Computed values

Hf2SSe3 (Pmn21), sheet, 2 layers; LDA; CBM effective mass 0.33 mₑ
CaMgY2Au4 (R-3m), Ca-site Ti, 1 in every 4 substituted; N12; ΔE_sub 0.82 eV
NbTi2C3 (P-3m1), neutral H interstitial, 24-atom simulation cell, with respect to the elemental phases; HSE06 (remark: doubtful: it includes the strain energy of another functional's geometry); formation energy E_f 1.14 eV
TaNbN2 (P3m1), Nb-site Ti (site 4 of 4), doped with 8.33% titanium; r2SCAN; DOS near EF (about ±0.4 eV) 0.209 states/eV per atom
MgTiZn6 (P4/mmm), neutral Mg-site vacancy, calculated in a cell of 32 atoms; r2SCAN; average outward relaxation of the first-neighbor shell around the defect -0.092 angstrom; displacement d_max of the most displaced host atom 0.097 angstrom
La8Zn (I4/mmm), (110) surface, 22.6 Å film; HSEsol; calculated band gap Eg 0.00 eV
Ti2NiAu (P4mm); PBEsol; Debye temperature (elastic) 350.1 K
LiBaInCl6 (P312), neutral H interstitial, 27-atom simulation cell, with respect to the elemental phases; HSE06; formation energy E_f 1.78 eV
Cd4HgSe5 (11-20) (R3m), thickness t = 8.6 Å; HSE06; calculated smallest direct gap 1.989 eV
Cd3ZnS4 (Amm2), neutral Cd-site vacancy (site 1 of 2), calculated in a cell of 32 atoms; LDA; calculated largest Eg near the Fermi energy 1.023 eV; calculated occupied-unoccupied gap 0.000 eV
RbCdIrCl6 (C2); HSE06; calculated band gap Eg 3.85 eV
Cr23C6 (Fm-3m), C-site N, 1 in every 6 substituted; SevenNet-0 (machine-learned potential); ΔE_sub -0.29 eV
W2Mo2S3Te5 (P3m1); rVV10; shear modulus (VRH average) 29.28 GPa; polycrystalline Young's modulus (Hill) 72.31 GPa; elastic modulus C11 137.6 GPa; elastic modulus C12 32.50 GPa; elastic modulus C13 15.09 GPa
BaYNO (Pca21), (100) surface, 7.1 Å film; r2SCAN; ionization energy 2.63 eV
V12Ge3As (Fm-3); r2SCAN; volumetric mass density 7.078 g/cc; average nearest-neighbour interatomic distance 2.433 angstrom; a 9.467 angstrom; mean bond length at the Ge site for 12-fold coordination 2.648 angstrom; mean bond length at the As site for 12-fold coordination 2.639 angstrom
GaAlIn4P3Sb3 (Pmm2); HSE06; calculated band gap Eg 0.48 eV